Computed values

ωB97M-V//ωB97X-D3(BJ) gives the gas-phase reaction MoO2Br2 + SiCl(OSiH3)3 → MoO2BrCl + SiBr(OSiH3)3 (second reactant: a molecular model of a chloride; surface modeled: silica) (remark: not checked against measurements) a Gibbs free energy of reaction at 100 °C and 1 bar of 9.7 kJ mol⁻¹, a Gibbs free energy of reaction at 200 °C and 1 bar of 9.2 kJ mol⁻¹, a Gibbs free energy of reaction at 300 °C and 1 bar of 8.6 kJ mol⁻¹ and a Gibbs free energy of reaction at 400 °C and 1 bar of 8.0 kJ mol⁻¹.
ωB97M-V//ωB97X-D3(BJ) predicts that Rh(Me-amd)(CO)2(g) + HI(g) → RhI(CO)2(g) + HMe-amd(g) (HMe-amd: N,N'-dimethylacetamidine, Me-amd: N,N'-dimethylacetamidinate) (remark: this method missed its lab check on transition metals' reaction enthalpies) has a Gibbs free energy of reaction at 100 °C and 1 bar of -2.4 kJ mol⁻¹, a Gibbs free energy of reaction at 200 °C and 1 bar of -7.9 kJ mol⁻¹, a Gibbs free energy of reaction at 300 °C and 1 bar of -13.5 kJ mol⁻¹ and a Gibbs free energy of reaction at 400 °C and 1 bar of -19.0 kJ mol⁻¹.